Calculated properties

- (101) surface of α-cristobalite SiO2 with 4.9 Q³ silanols/nm², band of the torsion of OH bonded to Si (mixed with the bend of OH bonded to Hf; one mode per cell) at the reacting site after the step O-Hf(C5H5)(OH)2* + H2O → O-Hf(OH)3* + CpH (earlier: HfCp(NMe2)3 binds at O-H and loses NMe2 as HNMe2, then H2O replaces the grafted group's NMe2 with OH, releasing HNMe2 (twice)), simulation cell of 1.6 nm²: DFT-PBEsol (remark: not checked against measurements; the product may have lower forms; rough, from few k-points) I_IR per cell (in-plane, x + y) 100 km/mol
- β-Si3N4, H in an interstitial position complexed with the Si vacancy, net spin moment: 1 μB for charge 0, 0 μB for charge -1: HISS (remark: such values missed their lab check) Franck–Condon relaxation energy in charge state 0 after a vertical transition from charge state -1 0.95 eV, Huang–Rhys factor in charge state 0, starting from the geometry of charge state -1 12, ħΩ (charge 0, 0/-1 configuration coordinate) 75 meV, Franck–Condon relaxation energy in charge state -1 after a vertical transition from charge state 0 1.01 eV, Huang–Rhys factor in charge state -1, starting from the geometry of charge state 0 11, ħΩ (charge -1, 0/-1 configuration coordinate) 82 meV
- magnesium and silicon co-doped zinc blende Al0.75Sc0.25N, 4.17 at.% Mg and 4.17 at.% Si on the cation sublattice, fully relaxed, single Al32Sc12Si2Mg2N48 SQS: r2SCAN+rVV10 CN_eff(Si) 4.0, mean interatomic distance from Si to its bonded neighbors 1.789 Å, CN_eff(N) 3.8, mean interatomic distance from N to its bonded neighbors 1.930 Å
- one Rh atom inserted into a silicon-rich a-SiN:H network containing 13% hydrogen, charge 0 e, most stable site in each amorphous cell, cell-averaged: DFT-r2SCAN (remark: the glass is a bond-switching model) M_tot 1 μB
- hydroxylated α-Al2O3(0001) slab bearing 15.3 bridging OH per square nanometer of surface, band of the bend of OH bonded to two Al and Hf (the lower in wavenumber of 2 such; 2 modes per cell) at the reacting site after the step O-H* + HfBr4 → O-HfBr3* + HBr, simulation cell of 1.4 nm²: DFT-PBEsol (remark: such values missed their lab check in r2SCAN+rVV10; the product may have lower forms) intensity-weighted harmonic frequency ΣI_iω_i/ΣI_i 826 1/cm
- reaction of gaseous BHBr2 with BH3 to give two molecules of BH2Br: ωB97X-D3(BJ) B-H distance in the product (new bond) 1.19 Å, B–H Mayer bond order in the product (new bond) 0.98, B-Br distance in the product (new bond) 1.89 Å, B–Br Mayer bond order in the product (new bond) 1.34, Hirshfeld charge of the boron atom in the product 0.15 e
- surface reaction hfac(ads) + CH3OH(ads) → Hhfac(ads) + CH3O(ads) on Ir(211), Hhfac: hexafluoroacetylacetone (enol), hfac: hexafluoroacetylacetonate: r2SCAN+rVV10//rev-vdW-DF2 (remark: not checked against measurements) surface reaction energy ΔE, each adsorbate in its own cell -0.46 eV
- WN (space group Pm-3m, no. 221), Cd in solid solution, rich limits from the elemental reference phases or the onset of spontaneous vacancy formation, neglecting secondary compound phases: optB86b-vdW on r2SCAN geometries (remark: not checked against measurements) equilibrium activation energy for diffusion by the interstitial mechanism, relative to its most stable site (W-rich limit) 4.88 eV, equilibrium activation energy for diffusion by the interstitial mechanism, relative to its most stable site (N-rich limit) 5.96 eV
- bare GaAs(110), Cl atom (bonded to As of the surface) of reacted ClF3 (split into Cl (on As), F (on As) and 2 × F (on Ga)), coverage 0.74 per nm²: PBEsol ΔSCF on r2SCAN+rVV10 geometries (remark: its lab check passed, but had no case like this; other products may be lower) binding energy E_b of the chlorine 2p3/2 level with respect to the vacuum level of the surface without adsorbates (calibrated to one measured line) 203.58 eV
- m-HfO2(001), clean surface, etch step *HfCl + HCl(g) → *HfCl-Cl + H (on 1 O), where Cl is shared with Hf (HCl splitting its H-Cl bond; once the site has reacted with 1 HCl), cell area 1.06 nm²: RPBE//r2SCAN+rVV10 (remark: not checked against measurements; other bonds change too; the surface is metastable, as it has a lower form) ΔE of the same dissociation (separated reactants → most stable product found, not necessarily bonded as written) -0.32 eV
- gaseous MoCl(NCMe)2, name: bis(acetonitrile)chloromolybdenum: binary-encounter-Bethe (BEB) theory on Hartree-Fock orbitals with an ωB97M-V threshold (remark: not checked against measurements) 8 eV total electron ionisation (EI) cross-section 0.0272 Å², 10 eV total electron ionisation (EI) cross-section 0.237 Å², 12 eV total electron ionisation (EI) cross-section 0.836 Å², 15 eV total electron ionisation (EI) cross-section 2.56 Å², 20 eV total electron ionisation (EI) cross-section 6.57 Å², 30 eV total electron ionisation (EI) cross-section 12.7 Å²
- polar orthorhombic Hf0.5Zr0.5O2 with Sn substituting for 6.25% of the cations, film orientation (111), +2% biaxial strain, Hf15Zr15Sn2O64 simulation cell, one quasi-random structure: DFT-r2SCAN (remark: not checked against measurements) mean static dielectric constant at fixed strain 26.2, through-thickness static dielectric constant at fixed strain 24.5, average ion-clamped dielectric constant ε_∞ 4.82, static relative permittivity ε_r along the long axis a at constant strain 20.3, ε_22(0), electronic plus ionic, at fixed strain 28.5, static dielectric constant parallel to the polarization axis c at constant strain 29.8
- α-AlF3(11-20), ligand transfer F* + BCl3 → Cl* + BFCl2, which hands Cl to a top Al atom (originally bonded to 5 F), 1.39 nm² cell: transition-state theory on r2SCAN+rVV10 (remark: this method missed its lab check on barriers; a lower path may exist; the products lie above the transition state) common logarithm of the elementary-step rate constant in s⁻¹ at 150 °C, referenced to the adsorbed state 9.7, common logarithm of the elementary-step rate constant in s⁻¹ at 250 °C, referenced to the adsorbed state 10.5, common logarithm of the elementary-step rate constant in s⁻¹ at 350 °C, referenced to the adsorbed state 11.0
- F diffusion into the stepped Mo(321) surface, θ_F = 10.8 nm⁻² (6 atoms/cell), least-bound atom, IS: lowest subsurface minimum at depth ≤ 2.15 Å, FS: lowest minimum at depth 2.15–4.3 Å, rest of the adlayer still adsorbed: RPBE on rescaled rev-vdW-DF2 geometries (remark: not checked against measurements) zero-point-exclusive overall barrier height 0.71 eV
- the aqueous cleavage of the Si-O bond of Si(NH2)3-OSiH3 (a cluster model of silicon oxynitride) by HO2⁻ (keeping its O-O bond), 3 further explicit waters, etchant at 1 mol/L, an alternative to the lowest path found, associative path: LC-ωPBE-D3(BJ)/SMD//B3LYP-D4 (remark: this method missed its lab check) Gibbs free energy of activation ΔG‡ at 25 °C for the greatest climb from the reactants or any previously reached minimum 59.3 kJ/mol
- AlN (wurtzite), Zr content 6.25% of cation sites, compensating cation vacancies 2.08% of cation sites, uniform switching path through layered-hexagonal, (0001) film, ε_biax = +1%, one quasirandom Al44Zr3N48 cell: HSE06 on r2SCAN+rVV10 geometries (remark: not checked against measurements) polarization switching barrier 259.8 meV per formula unit
- 4H-SiC, S-on-C substitution complexed with a S-on-C substitution, 4H polytype, charge 0, on the C site with 4 Si at 1.89 Å and the C site with 4 Si at 1.88 to 1.90 Å, atom: S with 4 Si at 2.17 to 2.54 Å, part of the defect: DFT-r2SCAN S Bader charge q (ground state) -1.52 e
- periodic (001) heterostructure of alternating SrTiO3 and CaTiO3 perovskite layers, 1 and 3 cation planes in turn, stress-free, space group Pmc21: r2SCAN+rVV10 (remark: not checked against measurements) ⟨Sr–X⟩ bond length 2.648 Å, min. Sr bond length 2.477 Å, CN_eff(Sr) 9.7, maximum displacement d_max of Sr from its ideal site 0.08 Å, ⟨Ca–X⟩ bond length 2.492 Å, min. Ca bond length 2.354 Å
- amorphous In-Zn mixed oxide with a molar In-to-Zn ratio of 1:1, O atom (bonded to 2 In and 1 Zn; 3.55 Å from the defect) at an O vacancy with one H 4.1 Å away (charge -1; as H on metal; the missing O was bonded to 2 In and 2 Zn; the metals nearest to the vacant site are Zn at 1.6 Å, In at 1.8 Å, In at 2.5 Å, In at 3.1 Å and Zn at 3.3 Å): DFT-r2SCAN (remark: not checked against measurements; a learned potential made the glass; metals trap two of the electrons, and in HSE06 such forms are almost never as stable as charge +1; without the cell's charged background, about 0.2 eV higher per unit of positive charge; with the core hole its sign may differ) initial-state contribution to the O 1s binding energy shift from the average over O atoms in the defect-free film -0.27 eV, O 1s BE shift (initial state only, same atom, defective minus pristine) 0.08 eV
- gaseous PtF, name: platinum monofluoride: binary-encounter-Bethe (BEB) theory on G0W0 levels//ωB97X-D3(BJ) (remark: not checked against measurements) ⟨σ_ion v⟩ for Maxwellian electrons at kT_e = 2 eV 3.1e-16 m³/s, ⟨σ_ion v⟩ for Maxwellian electrons at kT_e = 3 eV 2.4e-15 m³/s, ⟨σ_ion v⟩ for Maxwellian electrons at kT_e = 5 eV 1.4e-14 m³/s, ⟨σ_ion v⟩ for Maxwellian electrons at kT_e = 10 eV 6.5e-14 m³/s
- HfSiO4 (space group I41/amd, no. 141), Ta in an interstitial position: DD-RSH-CAM (remark: a lower state may be missing; spin-orbit coupling matters here, and is left out; less sure for a partly filled d or f shell; this method missed its lab check) (3+/4+) defect level above the top of the valence band 3.96 eV, (3+/4+) defect level below the bottom of the conduction band 4.94 eV, (2+/3+) defect level above the top of the valence band 4.89 eV, (2+/3+) defect level below the bottom of the conduction band 4.00 eV, (+/2+) defect level above the top of the valence band 5.88 eV, (+/2+) defect level below the bottom of the conduction band 3.02 eV
- tetragonal SrTiO3, Mo-on-Ti substitution, charge +1, spin 1/2, about C1 symmetry, nucleus: Mo with 6 O at 1.86 to 2.02 Å, part of the defect and with the most spin: DFT-HSE06 (remark: transition-metal guests' couplings missed their lab check; some of the distortion may be the host's own; the orbital term is left out, and may be large) a_iso for molybdenum-95 86.4 MHz, anisotropic ⁹⁵Mo hyperfine constant b (A∥ = a + 2b) 32.0 MHz
- Ni adatom adsorbed above the outer S atomic plane of free-standing monolayer Janus 2H-WSSe: r2SCAN+rVV10 (remark: not checked against measurements) E_form (neutral, fcc Ni reference) 1.79 eV
- Cu2Al3 (space group P-3m1, no. 164), freestanding [0001]-oriented nanowire, 0.61 nm in diameter,, 10 atoms/cell, cell formula Al6Cu4, 300 K, I ∥ wire axis: PBEsol on rescaled r2SCAN geometries (remark: not checked against measurements; partly reconstructed from the ideal cut) ballistic conductance G_b with E_F shifted by -0.2 eV 3.71 G₀, ballistic conductance G_b with E_F shifted by -0.1 eV 1.17 G₀, ballistic conductance G_b with E_F shifted by +0.1 eV 0.484 G₀, ballistic conductance G_b with E_F shifted by +0.2 eV 2.61 G₀
- In-segregated Ru(0001)/α-quartz SiO2(0001) coincidence interface, O-terminated, one impurity atom per 0.82 nm², near-coincidence match of 13:4 surface cells, in-plane rotation 13.9°, misfit accommodated by straining SiO2 -0.9% and -0.9%: DFT-PBEsol (remark: the same calculation in r2SCAN missed its lab check; an idealized interface, with no sites tried inside the SiO2; the fracture surfaces are metastable; the bare oxygen-rich face may have a lower form) Δ(2γ_int) per solute atom in the Rice-Wang model, solute on the Ru fracture surface (negative = embrittling) -0.78 eV
- Si2N2O (space group Cmc21), Fe migration by the interstitial mechanism, path: the lowest for long-range travel along one line, charge +2: DFT-HSE06 (remark: the supercell may bias an open shell's anisotropy; not checked against measurements) strain derivative of the migration barrier for biaxial strain in the (001) plane (tensile positive) -138 meV/%, dE_m/dε (uniaxial stress ∥ [100], tensile ε > 0) 26 meV/%
- a-Al2O3/a-InGaZnO4 stack, Al atom (bonded to 4 O at 1.77 to 1.96 Å and 1 F at 1.78 Å; bonded to the added F; 3.3 Å into the amorphous Al2O3 from the other interface) at an O vacancy with added 2 F (charge 0; 5.6 Å into the amorphous Al2O3 from the interface) in a stack: PBEsol ΔSCF on HSE06 geometries (remark: atoms' shifts narrowly missed their lab check; one small model of the interface; the frozen core made Al's shifts 12% off in test molecules) Al 2p core-level shift relative to the same atom in the defect-free structure 0.45 eV, Al 2p ΔBE, initial-state part (with defect minus without, same atom) 0.39 eV, Al 2p chemical shift due to final-state effects, relative to the same atom in the defect-free system 0.06 eV
- cluster of 5 antimony atoms on the tungsten (110) surface with half a monolayer of oxygen ordered (2×1) in threefold hollow sites, most favorable lying-down configuration: r2SCAN+rVV10 (remark: the flat form isn't level) d_min(Sb-Sb) in the cluster 2.86 Å, minimum distance to surface O atoms 2.09 Å, Σq_Bader over the cluster atoms 0.28 e, net Hirshfeld spin moment of the cluster 0.0 μB, E_adh (vs. isolated cluster at its as-adsorbed geometry, positive if bound) 10.00 eV
- amorphous indium gallium zinc oxide with an atomic ratio of In:Ga:Zn = 1:3:2, O atom (bonded to 2 Ga and 2 Zn; to 1 In, 2 Ga and 1 Zn without the defect; 2.90 Å from the defect) at interstitial H (charge -1; as a hydroxyl; nearest metals Ga at 2.3 Å, Zn at 2.5 Å, Zn at 3.0 Å, In at 3.2 Å and Zn at 3.4 Å): DFT-r2SCAN (remark: not checked against measurements; a learned potential made the glass; metals trap two of the electrons, and in HSE06 such forms are almost never as stable as charge +1; without the cell's charged background, about 0.2 eV higher per unit of positive charge; with the core hole its sign may differ) initial-state contribution to the O 1s binding energy shift from the average over O atoms in the defect-free film 0.10 eV, O 1s BE shift (initial state only, same atom, defective minus pristine) 0.24 eV
- Si(100)-(2×1), with one OH and one H on each dimer, and every OH on the same side of the row, surface O atom (bonded to H and Si, and to Al of the adsorbate; donating an H bond to O; level with the adsorbate-free surface's top heavy atom) beside intact adsorbed Al(NMe2)3, coverage 0.85 per nm²: r2SCAN+rVV10 (remark: the surface is metastable, as it has a lower form; at best metastable, as a reacted form is lower) d(O–H) 0.98 Å, d(O–Si) 1.73 Å, distance from surface O to the bonded Al atom of the adsorbate 1.93 Å, H···A contact length of the donated hydrogen bond (A = O) 2.16 Å
- amorphous indium gallium zinc oxide with an atomic ratio of In:Ga:Zn = 2:3:1, In atom (bonded to 5 O; to 6 O without the defect; 2.44 Å from the defect) at an O vacancy (charge 0; the missing O was bonded to 1 In, 1 Ga and 2 Zn; nearest metals Ga at 1.3 Å, Zn at 1.8 Å, Zn at 1.9 Å, In at 2.4 Å and In at 3.3 Å): HSE06 on r2SCAN geometries (remark: such values missed their lab check, which had only other elements; a learned potential made the glass; the sign means little, as η is near 1) ¹¹⁵In quadrupolar coupling constant C_Q -364 MHz
- bare MgO(100) surface, ordered monolayer of the amine C6H7N (R-NH2 → RNH2*, R = phenyl), surface density 3.25 molecules per nm², 2 in each cell: r2SCAN+rVV10 on rev-vdW-DF2 geometries (remark: this kind of calculation missed its lab check; such changes were mostly too negative) work function shift relative to the uncoated surface, from the vacuum potential step in the absence of band bending -0.60 eV